{"formula": "Ca6Ge2SO", "sg": "C2/m, no. 12", "xc": "MACE-MPA-0 (machine-learned potential)", "remark": "doubtful: the cell and its end members may not have kept one structure", "Ca3GeO–Ca3GeS mixing energy (Imma endmembers as reference) [meV atom⁻¹]": 41.62}